Calculated properties

According to PET-MAD-S 1.6+D3(BJ) (machine-learned potential), a two-dimensional (2D) nanosheet of diantimony trisulfide (Sb2S3) (space group R-3m) (2L) has a cleavage energy of 0.36 J/m². According to DFT (LDA), a two-dimensional (2D) nanosheet of titanium disulphide (TiS2) (space group P-3m1) (2L) has a cleavage energy of 0.41 J/m². According to PBE+D3(BJ), a two-dimensional (2D) nanosheet of WMoSe4 (space group Cm) (2L) has a cleavage energy of 0.59 J/m². According to PBE+D3(BJ), a sheet of TaMoS4 (space group Cm) (1 layer) has a cleavage energy of 0.58 J/m². At the rev-vdW-DF2 level, a two-dimensional (2D) nanosheet of molybdic anhydride-II (1 layer thick) shows a cleavage energy of 0.28 J/m². At the PBE+D3(BJ) level, a two-dimensional (2D) nanosheet of TaNbS4 (space group Cm) (1 layer thick) shows a cleavage energy of 0.55 J/m². At the DFT (LDA) level, a two-dimensional (2D) nanosheet of HfPtSe2Te2 (space group Pm) (2L) shows a cleavage energy of 0.38 J/m². At the PET-MAD-S 1.6+D3(BJ) (machine-learned potential) level, a two-dimensional (2D) nanosheet of In2SeS (space group P3m1) (1 layer thick) shows a cleavage energy of 0.30 J/m². At the rev-vdW-DF2 level, a sheet of C (space group Fmmm) (1 layer) shows a cleavage energy of 0.36 J/m². At the PBE+D3(BJ) level, a two-dimensional (2D) nanosheet of WMoS4 (space group Pmma) (1 layer thick) shows a cleavage energy of 0.54 J/m². According to PBE+D3(BJ), a two-dimensional (2D) nanosheet of Hf2P3I3 (space group Pm) (3L) (remark: doubtful: differences from other cells or methods may come from unequal k-meshes, smearings or other settings) has a cleavage energy of 0.47 J/m². At the PET-OMat-S+D3(BJ) (machine-learned potential) level, a two-dimensional (2D) nanosheet of WSSe (space group R3m) (3L) shows a cleavage energy of 0.54 J/m². According to PET-MAD-S 1.6+D3(BJ) (machine-learned potential), a two-dimensional (2D) nanosheet of MoSeTe (space group C2/m) (1 layer thick) has a cleavage energy of 0.43 J/m². According to DFT (LDA), a sheet of BN (space group P-6m2) (2 layers) has a cleavage energy of 0.16 J/m². According to PBE+D3(BJ), a two-dimensional (2D) nanosheet of SnSSe (space group C2/m) (2L) has a cleavage energy of 0.34 J/m². According to PET-OMAD-S+D3(BJ) (machine-learned potential), a sheet of ZrSSe (space group P3m1) (1 layer) has a cleavage energy of 0.71 J/m².